Computed values

We ran PBEsol+DMFT on Li2RhGa in F-43m ((001) plane strained biaxially by +1.2%) and found that its largest lasting moment of a d shell in the paramagnet is 0.033 μB, its largest instantaneous moment of a d shell is 1.089 μB and its mass enhancement of the quasiparticles is 1.057. We ran PBEsol+DMFT on Ca2Pd4AgSb3 in P-4m2 and found that its largest lasting moment of a d shell in the paramagnet is 0.023 μB, its largest instantaneous moment of a d shell is 0.666 μB and its mass enhancement of the quasiparticles is 1.009. When ScTiN2 in P4/mmm is calculated with PBEsol+DMFT, the largest lasting moment of a d shell in the paramagnet is 0.091 μB, the largest instantaneous moment of a d shell is 1.400 μB and the mass enhancement of the quasiparticles is 1.162. We ran PBEsol+DMFT on BaV4O9 in Pmmn and found that its largest lasting moment of a d shell in the paramagnet is 0.994 μB, its largest instantaneous moment of a d shell is 1.658 μB and its mass enhancement of the quasiparticles is 3.653.